DFT results

Formula  Space group  Case  Theory  Result
ThMg2Ni9  #166  elements: metals  r2SCAN meta-GGA  formation energy E_f of the most favorable swap defect between two different elements 1.01 eV
LiVO2(OH)2  #15  -  r²SCAN+rVV10  mean atomic volume 9 Å^3/atom
Be2AuAlTe4  #121  -  HSE06+D3  calculated bandgap 1.9 eV
Na2AgAs  #63  (110)-oriented surface  r²SCAN+rVV10  surface energy σ 0.5 J/m²
In2Si5N8  Pmn21  -  HSE06 hybrid DFT  calculated direct gap Eg^dir 1.25 eV; calculated Eg (with SOC) 0.45 eV
Y9Co8Ga7  Pm  neutral Y vacancy  r2SCAN meta-GGA  change in total cell magnetization due to one vacancy 0.39 Bohr magnetons
AlV(P2O7)2  #2  -  DD-RSH-CAM  calculated DD-RSH-CAM band gap 4.16 eV
BaLa2O4  Cmcm  -  r2SCAN meta-GGA  calculated bandgap 3.1 eV